With SevenNet-0 (machine-learned potential), we obtain for CuAgBiO3 (Pc) a bulk modulus B of 76 GPa.
Calculations on an Al_Fe center in cubic BaFeO₃ (1 in 7) with DFT (r2SCAN) yield a unit-cell parameter a of 3.940 Å, a mean distance between the dopant and its 6 nearest neighbours of 1.992 Å and a ΔV_atom/V_atom of 0.091 %.
With DFT-PBEsol, we obtain for the orthorhombic SrZn₂InGa (100) surface (Imm2, #44) (8.7 Å film) a surface energy γ of 0.9 J m-2.
Calculations on the hexagonal Mg₃Pt₂PdGa₃ (10-10) surface (P-62m, #189) (12.0 Å film) with DFT-PBEsol (remark: doubtful) yield a mean density of states in a window of roughly ±0.2 eV centred on E_F of 0.391 states/eV per atom.
With DFT (r2SCAN), we obtain for orthorhombic Li₂FeBr₄ (Cmmm, #65) a maximum local spin moment of 3.626 Bohr magnetons.
With DFT (r2SCAN), we obtain for a neutral O interstitial in Cs2LiCrI6 (P-3m1) (30-atom cell) a total spin magnetic moment of the cell of 11 Bohr magnetons and a maximum local spin moment of 3.228 Bohr magnetons.
With DFT-PBEsol, we obtain for monoclinic PtPdTe₂Se₂ (Pc, #7) a unit-cell parameter a of 6.365 Å, a b of 6.344 Å and a lattice constant c of 6.358 Å.
Calculations on a neutral Mg-on-Ti antisite in Mg2TiO4 (Pbam) (28-atom cell, from the pure elements) with DFT (LDA) (remark: doubtful: it includes the strain energy of another functional's geometry) yield a defect formation energy of 6.7 eV.
Calculations on the tetragonal MoCo₂Al (110) surface (P4/mmm, #123) (5.7 Å film) with MS1 (remark: doubtful: it includes the strain energy of another functional's geometry) yield a surface energy γ of 3.0 J m-2.
With rVV10, we obtain for Se substituting for Te in PtTe (R-3m) (1 in 26) an energy of substitution of 0.1 eV.
With hybrid DFT (HSE06), we obtain for the orthorhombic AgCu₆ (010) surface (Immm, #71) (8.7 Å film) a theoretical bandgap of 0.0 eV.
With hybrid DFT (HSE06), we obtain for a Cd_Al center (site 1 of 3) in tetragonal RuCu₄Al₁₀ (I4/mmm, #139) (1 in 20) an energy of substitution of 0.7 eV.